Computed values

Q: What does HSE06 on r2SCAN geometries give for an In atom (bonded to 5 O at 2.05 to 2.55 Å) in non-crystalline In-Ga oxide of metal composition In:Ga = 1:2 (pristine, quenched model 8) (remark: such values missed their lab check, which had only other elements; a learned potential made the glass)?
A: The quadrupole coupling constant C_Q of ¹¹⁵In is -307 MHz.

Q: What does HSE06 on r2SCAN geometries give for an In atom (bonded to 6 O at 2.18 to 2.29 Å) in non-crystalline In-Zn oxide of metal composition In:Zn = 5:1 (pristine, quenched model 4) (remark: such values missed their lab check, which had only other elements; a learned potential made the glass)?
A: The quadrupole coupling constant C_Q of ¹¹⁵In is -109 MHz.

Q: What does r2SCAN meta-GGA give for an In atom (bonded to 5 O; 3.03 Å from the defect) at an O vacancy (charge +2; the missing O was bonded to 3 In; nearest metals In at 2.5 Å, In at 2.6 Å, In at 3.0 Å, Zn at 3.2 Å and Zn at 3.4 Å) in amorphous In-Ga-Zn oxide (In:Ga:Zn = 3:1:2) (remark: such values missed their lab check, which had only other elements; a learned potential made the glass)?
A: The quadrupole coupling constant C_Q of ¹¹⁵In is 441 MHz and the asymmetry η<sub>Q</sub> of the quadrupole coupling tensor is 0.26.

Q: What does r2SCAN meta-GGA give for an In atom (bonded to 5 O at 2.09 to 2.24 Å) in non-crystalline In-Zn oxide of metal composition In:Zn = 2:1 (pristine, quenched model 3) (remark: such values missed their lab check, which had only other elements; a learned potential made the glass)?
A: The quadrupole coupling constant C_Q of ¹¹⁵In is 199 MHz and the asymmetry η<sub>Q</sub> of the quadrupole coupling tensor is 0.55.

Q: What does HSE06 on r2SCAN geometries give for an In atom (bonded to 6 O at 2.13 to 2.42 Å) in amorphous In-Ga-Zn oxide (In:Ga:Zn = 2:3:1) (defect-free, quenched sample 5) (remark: such values missed their lab check, which had only other elements; a learned potential made the glass)?
A: The quadrupole coupling constant C_Q of ¹¹⁵In is -109 MHz.

Task: estimate the LAK on r2SCAN geometries result for an In atom (bonded to 4 O and 1 H; to 5 O without the defect; 1.97 Å from the defect) at an O vacancy holding one H (charge -1; as H on metal; the missing O was bonded to 3 In and 1 Ga; nearest metals In at 2.1 Å, In at 2.2 Å, Ga at 2.5 Å, In at 2.7 Å and In at 3.6 Å) in non-crystalline In-Ga oxide of metal composition In:Ga = 3:1 (remark: such values missed their lab check, which had only other elements; a learned potential made the glass; it may ionize in a larger cell; metals trap two of the electrons, and in HSE06 such forms are almost never as stable as charge +1).
Answer: quadrupole coupling constant C_Q of ¹¹⁵In 249 MHz

Q: What does r2SCAN meta-GGA give for an In atom (bonded to 6 O; to 5 O without the defect; 3.70 Å from the defect) at an O vacancy (charge 0; the missing O was bonded to 4 In; nearest metals In at 1.8 Å, In at 2.1 Å, In at 2.2 Å, In at 2.8 Å and In at 3.5 Å) in a-InGaZnO (In:Ga:Zn = 4:1:1) (remark: such values missed their lab check, which had only other elements; a learned potential made the glass; includes a lasting rearrangement of the glass)?
A: The quadrupole coupling constant C_Q of ¹¹⁵In is 127 MHz and the asymmetry η<sub>Q</sub> of the quadrupole coupling tensor is 0.46.

Q: What does r2SCAN meta-GGA give for an In atom (bonded to 5 O at 2.08 to 2.23 Å) in amorphous In-Ga-Zn oxide (In:Ga:Zn = 3:2:1) (defect-free, quenched sample 5) (remark: such values missed their lab check, which had only other elements; a learned potential made the glass; the sign means little, as η is near 1)?
A: The quadrupole coupling constant C_Q of ¹¹⁵In is 223 MHz and the asymmetry η<sub>Q</sub> of the quadrupole coupling tensor is 0.96.